DFT results

With DFT-r2SCAN, we obtain for ScIrSi [Pnma] an interband ε2 (0.5 eV) of 10, an interband ε2 (0.75 eV) of 20, an interband ε2 (1 eV) of 21, an interband ε2 (1.25 eV) of 18, an interband ε2 (1.5 eV) of 18 and an interband ε2 (2 eV) of 16.
Calculations on Tl2NiMn2O6 [R-3, no. 148] with r2SCAN+U+rVV10 yield a nearest neighbours (Mn–O) of 1.91 Å, a nearest neighbours (Ni–O) of 2.04 Å and a nearest neighbours (Tl–O) of 2.54 Å.
With r2SCAN+rVV10, we obtain for ordered RbBr0.2Cl0.8 [C2/m, no. 12] a computed least direct gap of 5.14 eV.
With DFT-r2SCAN, we obtain for TiGeO4 [P21/c] an elastic constant (C11) of 399 GPa, an elastic constant (C12) of 193 GPa, an elastic constant (C13) of 157 GPa, an elastic constant (C22) of 320 GPa, an elastic constant (C23) of 178 GPa and an elastic constant (C33) of 461 GPa.
With DFT-r2SCAN, we obtain for Ti2Zn3Ga [Pmm2, no. 25] a plasma frequency of 3.07 eV, a rms Fermi velocity of 3.13 ×10⁵ m/s, a resistivity times mean free path of 17.1 ×10⁻¹⁶ Ω m², a lowest plasma frequency of 2.31 eV, a highest plasma frequency of 4.10 eV and a resistivity times mean free path along best axis of 10.3 ×10⁻¹⁶ Ω m².
Calculations on Sr2SiTe2S2 [P21/m] with r2SCAN+rVV10 yield a shear modulus of 20.7 GPa, a Young's modulus of 52.3 GPa, a Poisson ratio of 0.26, a density of 4.39 g/cm³, a hydrostatic bulk modulus of 36.7 GPa and a universal anisotropy index of 0.65.
With r2SCAN+rVV10, we obtain for IrVSe4 [Cm, no. 8] a reflectance (450 nm) of 44 %, a reflectance (550 nm) of 41 %, a reflectance (633 nm) of 40 % and a reflectance (650 nm) of 40 %.
Calculations on PaCr2B6 [Immm] with DFT-r2SCAN yield a colour CIELAB (L*) of 79, a colour CIELAB (a*) of 0.00, a colour CIELAB (b*) of 10 and a colour CIELAB (C*) of 10.
Calculations on Cu2NbV3(PO4)6 [P1, no. 1] with r2SCAN+U yield a field gradient Vzz (Nb) of 2.58 ×10²¹ V/m², a field gradient's asymmetry (Nb) of 0.16, a quadrupole coupling size (Nb) of 20.0 MHz and a highest NQR line (Nb) of 3.32 MHz.
Calculations on Cu3NiS4 [I-42m, no. 121] with DFT-r2SCAN yield a net moment of 0.2 μB per atom.
Calculations on alpha-MnSO4 with r2SCAN+U yield a mean spins with what they induce (Mn) of 5 μB.
With r2SCAN+U+rVV10, we obtain for K2CoBr2Cl4 [C2/m, no. 12] a reflectance (450 nm) of 16 %, a reflectance (550 nm) of 8 %, a reflectance (633 nm) of 5 % and a reflectance (650 nm) of 5 %.
Calculations on RbInMo2O8 [P-3m1, no. 164] with DFT-r2SCAN yield an elastic constant (C11) of 84.3 GPa, an elastic constant (C12) of 39.0 GPa, an elastic constant (C13) of 14.4 GPa, an elastic constant (C33) of 31.6 GPa, an elastic constant (C44) of 14.2 GPa and an elastic constant (C14) of 3.7 GPa.
With DFT-r2SCAN, we obtain for ordered Ta2W0.5Mo0.5 [P4/mmm, no. 123] a volume of 17 Å³ per atom.
With DFT-r2SCAN, we obtain for Nb2MoPd [P4/mmm, no. 123] a volume of 17 Å³ per atom.
Calculations on Pb2CoPoO6 [P-1, no. 2] with r2SCAN+U yield a sizes of spin moments (with spin-orbit coupling, Co) of 2.55 μB.
With r2SCAN with spin–orbit coupling, we obtain for VHBr4 [C2/c, no. 15] an orbital moments (spins along b, V) of -0.024 μB and an orbital moments (spins along [2 0 −1], V) of -0.023 μB.
Calculations on Pb7SnTe8 [Fm-3m, no. 225] with r2SCAN+rVV10 yield a mean electron mass of 0.21 electron masses.
Calculations on Sr2CuWO6 [I4/m, no. 87] with DFT-r2SCAN yield a mean Bader basin volume (Sr) of 15.8 Å³, a mean Bader basin volume (Cu) of 8.8 Å³, a mean Bader basin volume (W) of 8.4 Å³ and a mean Bader basin volume (O) of 12.6 Å³.
Calculations on Ba8Se3S4 [C2/m, no. 12] with r2SCAN+rVV10 yield a resistivity times mean free path along worst axis of 56.1 ×10⁻¹⁶ Ω m² and a spin polarisation of current of -5 %.
With r2SCAN shifted to the HSE06 gap, we obtain for CuS3Br [Pmna] a refractive index at long wavelengths of 2.42, an electronic permittivity of 5.86, a refractive index at 589 nm of 2.60, a birefringence at long wavelengths of 0.413, a birefringence at 589 nm of 0.487 and an onset of direct absorption at 1 per μm of 2.74 eV.
With DFT-r2SCAN, we obtain for AgCuTiSe3 [P21/m] an electrons per atom (filled shells, Ag 4d) of 9.9, a band centre from the valence band top (filled shells, Ag 4d) of -4.34 eV, an electrons per atom (filled shells, Cu 3d) of 9.7, a band centre from the valence band top (filled shells, Cu 3d) of -2.97 eV, an electrons per atom (filled shells, Ti 3d) of 2.7 and a band centre from the valence band top (filled shells, Ti 3d) of -2.97 eV.
With DFT-r2SCAN, we obtain for Cu2Au6Sn [C2/m, no. 12] a nearest neighbours (Cu–Au) of 2.71 Å and a nearest neighbours (Au–Sn) of 2.80 Å.
Calculations on ordered In1.5Ga0.5Sn [Cmmm, no. 65] with DFT-r2SCAN yield an elastic constant (C11) of 62.2 GPa, an elastic constant (C12) of 35.2 GPa, an elastic constant (C13) of 48.4 GPa, an elastic constant (C22) of 50.7 GPa, an elastic constant (C23) of 31.0 GPa and an elastic constant (C33) of 57.7 GPa.